compound, space group, case, theory, remark, result
isolated Ni adatom on Ru(0001) at an A step (square microfacet), -, -, transition-state theory on r²SCAN+rVV10 with PBEsol's prefactor, "this method missed its lab check on barriers; the slab's magnetism may be an artefact; the prefactor is assumed, and may be tenfold off", Γex per path for step descent at 25 °C 0.66 s⁻¹; Γex per path for step descent at 100 °C 240 s⁻¹; Γex per path for step descent at 250 °C 200000 s⁻¹; Γex per path for step descent at 400 °C 8.1e+06 s⁻¹
Pca2_1 Hf0.5Zr0.5O2 (001) slab in vacuum (8 cation layers), -, "polar axis c, Hf and Zr in alternate planes, with 2 H2O taken up on each face and 1 × (H⁺ taken off on the positive face and H⁺ added on the negative face) per 26 Å² cell", one-shot HSE06 on r²SCAN+rVV10 orbitals and geometries, this method missed its lab check; sensitive to the arrangement of H; the k-mesh can miss a band edge, "IP (bulk VBM, P⁺ surface) 6.86 eV; bulk-based ionization potential (IP) of the negative polar face 6.14 eV"
NH3/GaN(0001) with OH and H2O on the top-layer Ga atoms in a 3:1 ratio, -, "coverage 0.95 per nm², reacted: NH4 (with H from the surface, unbound)", rev-vdW-DF2//r²SCAN+rVV10, "not checked against measurements; the slab has an unscreened polarization field; the surface is metastable, as it has a lower form; other products may be lower", E_ads for reactive adsorption from the gas phase (negative if exothermic) -0.92 eV
6-cation-layer rutile (P42/mnm) SnO2(101) slab in vacuum, -, bare, r²SCAN+rVV10, not checked against measurements, "layer-averaged bond length for cation layer 1 (layer 1 outermost, both faces averaged) 2.041 Å; layer-averaged bond length for cation layer 2 (layer 1 outermost, both faces averaged) 2.061 Å; layer-averaged bond length for cation layer 3 (layer 1 outermost, both faces averaged) 2.062 Å"
zinc blende SiGe, F-43m, "silicon vacancy defect (v_Si), an ordered alloy, charge -3, spin 1/2, about C2v symmetry, nucleus: Si with 4 Ge at 2.40 to 2.44 Å, 4.47 Å from the atom with the most spin, mean of 4 alike", PBEsol on HSE06 geometries, "rough, as it's sensitive to the k-mesh; the isotropic part lacks core polarization", isotropic hyperfine interaction with the ²⁹Si nucleus -4.68 MHz; ²⁹Si anisotropic HFCC A_aniso (A∥ = A_iso + 2A_aniso) -1.57 MHz
boron-doped wurtzite AlN (8.33% of cation sites) with dopants only in alternate basal planes, -, "stress-free, Al44B4N48 cell", r²SCAN+rVV10, not checked against measurements, a 3.063 Å; lattice constant c 4.904 Å
H interstitial defect in a low-density amorphous InGaZnO4 network (5.24 g cm⁻³), -, "168-atom sample no. 4, Fermi level at the conduction band minimum, against ½H2", HSE06 (relaxed in HSE06), "a learned potential made the glass; the activation energy is too high, to judge by measurements", ΔEf(min) + ΔEm(long-range) for charge state +1 0.40 eV
3R-MoS2, R3m, Ga on Mo's site, DD-RSH-CAM, -, dNN(Ga–S) at q = -3 2.42 Å; gallium displacement from the lattice site in the -3 charge state 0.01 Å
the gas-phase abstraction Ru(C2H5)Cp(CO)2 + CH3 → Ru(C2H4)Cp(CO)2 + CH4, -, -, transition-state theory with Eckart tunneling on PW6B95-D3(BJ)//ωB97X-D3(BJ), not checked against measurements, decadic logarithm of the reaction rate constant in cm³ per molecule per second at 100 °C in the high-pressure limit -16.9; decadic logarithm of the reaction rate constant in cm³ per molecule per second at 200 °C in the high-pressure limit -16.2; decadic logarithm of the reaction rate constant in cm³ per molecule per second at 300 °C in the high-pressure limit -15.7; decadic logarithm of the reaction rate constant in cm³ per molecule per second at 400 °C in the high-pressure limit -15.3
"MeCHO adsorbed on bare θ-TaN(0001), ending in Ta", -, "coverage 1.12 per nm², intact", r²SCAN+rVV10, "the surface is metastable, as it has a lower form", "shortest adsorbate–surface C–Ta distance 2.27 Å; shortest adsorbate–surface O–Ta distance 2.11 Å; shortest adsorbate–surface H–Ta distance 2.00 Å; largest Δr(C–O) upon adsorption 0.253 Å; largest Δr(C–H) upon adsorption 0.047 Å; largest C-C bond length change, adsorbed minus free molecule 0.012 Å"
gas-phase reaction MoO2Br2 + Si(NH2)4 → MoO(NHSi(NH2)3)(OH)Br2, -, second reactant: a molecular model of an amino group; surface modeled: silicon nitride, ωB97X-V, "the new group bends back onto the metal, which a surface may not allow", partial charge on the product's molybdenum atom (Hirshfeld scheme) 0.84 e
TaF5 adsorbed on the clean Ir(111) surface, -, "coverage 0.98 per nm², intact", r²SCAN+rVV10, -, net atoms-in-molecules (Bader) charge on the adsorbate -0.26 e; work function change upon adsorption 0.62 eV
2H-tungsten diselenide, P63/mmc, germanium at the tungsten position (Ge_W), r²SCAN+rVV10 with HSE06 band edges, -, double acceptor level (−/2−) above Ev 0.92 eV; double acceptor level (−/2−) below Ec 0.58 eV
nickel monosilicide, Pnma, "MnP-type structure, axes b < a < c, in compression along [100], other stresses relaxed", RPBE, "not checked against measurements; not well converged with the k-mesh, so an early peak may not be real", ideal compressive strength σc (first local maximum in true stress) 38.6 GPa; compressive ε_eng at σ_peak 16.5 %
Σ25 (430)[001] symmetric tilt grain boundary in rock-salt TiN, -, -, r2SCAN, not checked against measurements, separation work 2.46 J m⁻²
Ga dangling bond back-bonded to three N atoms near the Al2O3/Al0.25Ga0.75N(0001) interface, -, "0.9 Å into the Al0.25Ga0.75N from interface 1, the Ga face, (0001), of Al0.25Ga0.75N against Al2O3, total charge 0, reaction: Ga-H + H′2 → Ga-H′ + HH′", HSE06 + transition-state theory with a kT/h prefactor, one path at one site in one model; not checked against measurements, base-10 logarithm of the zero-point-corrected forward rate in s⁻¹ at 125 °C -0.7; base-10 logarithm of the zero-point-corrected forward rate in s⁻¹ at 400 °C 5.1; zero-point-corrected log10 of the reverse reaction rate in s⁻¹ at 125 °C -5.2; zero-point-corrected log10 of the reverse reaction rate in s⁻¹ at 400 °C 2.4
paratellurite (tellurium dioxide), -, yttrium at the tellurium position (Y_Te), DD-RSH-CAM, this charge state isn't settled, dNN(Y–O) at q = +3 2.19 Å; yttrium displacement from the lattice site in the +3 charge state 1.09 Å; dNN(Y–O) at q = +2 2.22 Å; yttrium displacement from the lattice site in the +2 charge state 0.92 Å; dNN(Y–O) at q = -1 2.14 Å; yttrium displacement from the lattice site in the -1 charge state 0.35 Å
Ga substituting for one Cu atom at a depth of 1.2 Å in Cu(110), -, -, r²SCAN+rVV10 on rescaled rev-vdW-DF2 geometries, the same calculation in rev-vdW-DF2 missed its lab check on pure metals, "ΔE_sub (Ga from GaH3(g) − 3/2 H2(g), Cu to Cu(s)) -2.12 eV; E_segr from a like site at 3.7 Å depth to this site (negative if exothermic) -0.17 eV"
gaseous CrO2(OH), -, name: hydroxodioxochromium, ωB97M-V//ωB97X-D3(BJ), -, E(cation//cation) − E(cation//neutral) -0.39 eV
Al3Ni, Pnma, -, PBEsol + defect scattering theory, not checked against measurements, "vacancy resistivity per at.% of Al in excess of stoichiometry, dilute limit, for vacant Ni sites 16.7 uOhm cm; residual resistivity per at.% of excess Ni (dilute limit, with Ni on Al's site as the compensating defect, at the 8d Al site) 20.8 μΩ cm"
dangling bond of Si3≡C• type near the SiO2/4H-SiC(1-100) interface, -, "0.2 Å into the 4H-SiC from interface 1, total charge 0, reaction: C• + H2 → C-H + H", r²SCAN+rVV10 + transition-state theory with a kT/h prefactor, one path at one site in one model; the same calculation in HSE06 missed its lab check, base-10 logarithm of the zero-point-corrected forward rate in s⁻¹ at 125 °C 7.6; base-10 logarithm of the zero-point-corrected forward rate in s⁻¹ at 400 °C 10.0; zero-point-corrected log10 of the reverse reaction rate in s⁻¹ at 125 °C 8.7; zero-point-corrected log10 of the reverse reaction rate in s⁻¹ at 400 °C 10.6
amorphous HfO2 film with TiN(001) top and bottom electrodes, -, N atom (bonded to 5 Ti at 2.12 to 2.23 Å and 1 Hf at 2.16 Å; 2.9 Å from the defect's centre; in the electrode's outer plane) at an N vacancy (in the electrode's outer plane) in a stack, LAK ΔSCF on r²SCAN geometries, "atoms' shifts narrowly missed their lab check; one small model of the interface; the stack has a lower, rebuilt form", N 1s core-level binding energy referenced to EF and calibrated against one experimental peak 397.39 eV; shift in the nitrogen 1s binding energy from its average in the interior of the electrode in the structure without the defect 0.33 eV
"Mo(110) surface reaction step MoBr4(s) + AlH2(s) → AlH2Br(s) + MoBr3(s), with (s) denoting an adsorbed surface species", -, -, rev-vdW-DF2, "this method missed its lab check; the barrier may be far too high, as the path may not begin at the reactant's lowest pose; only an estimate, as no saddle converged; a reactant or product has no intact minimum", E_act vs. separately adsorbed reactants 0.34 eV
free-standing (100) slab of monoclinic (P21/c) ZrO2 with 3 cation layers, -, bare, HSE06 on r²SCAN+rVV10 geometries, this method missed its lab check; the k-mesh can miss a band edge, depth of the bulk valence band maximum below the higher of the two surface vacuum levels 8.69 eV; ionisation potential from the bulk valence band maximum at the lower-vacuum-level face 7.45 eV
gaseous Ru(C6H6)(tmm), -, "10 Pa in 100 Pa of N2, tmm: trimethylenemethane", unimolecular rate theory on ωB97M-V//PBE0-D3(BJ), "this method missed its lab check on main-group rates; unsure, as CCSD(T) disagrees", "log k upper limit (base 10, k in s⁻¹) for total one-step unimolecular decomposition at 100 °C -20.0; log k upper limit (base 10, k in s⁻¹) for total one-step unimolecular decomposition at 200 °C -11.8; log k upper limit (base 10, k in s⁻¹) for total one-step unimolecular decomposition at 300 °C -6.5; log k upper limit (base 10, k in s⁻¹) for total one-step unimolecular decomposition at 400 °C -2.8; lower bound on the temperature at which the total one-step unimolecular decomposition rate reaches 0.01 s⁻¹ 425 °C"
"Si-N bond breaking by H2O (HF-assisted, aqueous, Si3N4 cluster model Si(NH2)3-NH2)", -, "3 further explicit waters, etchant at 1 mol/L, associative path", ωB97M-V/SMD//B3LYP-D4, this method missed its lab check; the change with temperature is unreliable; ωB97M-V's Si-N barriers are far below those from measured etch rates, "Gibbs free energy barrier at 80 °C (largest rise from the reactants or any preceding minimum, including off-path minima) 59.7 kJ/mol; log₁₀(k_TST/s⁻¹) per bond (80 °C, [etchant] = 1 M) 4.0"
titanium aluminide, P4/mmm, "V_Al–B complex, B next to 8 Ti and 4 Al", r2SCAN, "run without spin, though r2SCAN would give the crystal moments", smallest ħω of the three localized B modes in a rigid host lattice 15 meV; intermediate ħω of the three localized B modes in a rigid host lattice 15 meV; vibrational quantum hν of B in a rigid host (stiffest of three modes) 36 meV
LaPdSn2, Cmcm, axes a < c < b, r2SCAN, -, lattice constant a 4.554 Å; unit cell dimension b 19.190 Å; lattice parameter c 4.647 Å
aqueous-phase reaction between Si(CH3)3(OSiH3) and NH2OH forming Si(CH3)3(ONH2) and SiH3(OH), -, "undissociated molecules at 1 mol/L in pure water, no explicit solvent", LC-ωPBE-D3(BJ)/SMD//B3LYP-D4, checked against only a few measurements, free energy of reaction ΔGr (T = 25 °C) 21.6 kJ/mol
non-crystalline Ga2O3, -, "Ga atom (bonded to 5 O; 3.99 Å from the defect) at an O vacancy holding one H (charge -1; as H on metal; the missing O was bonded to 3 Ga; nearest metals Ga at 1.6 Å, Ga at 1.6 Å, Ga at 2.1 Å, Ga at 3.3 Å and Ga at 3.4 Å)", r2SCAN, "such values missed their lab check; a learned potential made the glass; metals trap two of the electrons, and in HSE06 such forms are almost never as stable as charge +1", ⁷¹Ga QCC (C_Q) 13.8 MHz; quadrupole asymmetry parameter η 0.32
O interstitial in amorphous In-Ga-Zn-O (In:Ga:Zn = 3:2:1), -, "at a site where it rests at charge 0 as a peroxide ion, with O bonded to In at 2.13 Å, and O bonded to In at 2.26 Å, In at 2.36 Å, In at 2.37 Å", HSE06, "a learned potential made the glass; not checked against measurements, and a related check on crystals missed; the RPA puts such levels lower in energy; one site in one model", transition level (0/2−) below Ec 0.60 eV
Ge-alloyed polar Pca2₁ Hf0.5Zr0.5O2 with Ge on 6.25% of cation sites, -, "clamped to the polar phase's (001) plane at +1% biaxial strain, in its own lowest orientation, one quasi-random Hf15Zr15Ge2O64 cell", r²SCAN+rVV10, not checked against measurements, calculated VBM–CBM gap (counting any defect levels) 4.44 eV